compound; theory; remark; segregation energy from its most stable site in bulk W (negative if bound) [eV]
B diffusion along the Σ5 (001) twist grain boundary in bcc W; RPBE; the same calculation in r2SCAN missed its lab check; -4.06